Calculations on SiO2/Si(110) interface with a nearby oxygen vacancy (d = 3.5 Å from interface 1 into a-SiO2, local coordination 2 × Si) with r2SCAN (remark: one site in one model; shallow levels aren't counted) yield a charge state stable for all Fermi levels in the Si band gap of 0.00 e.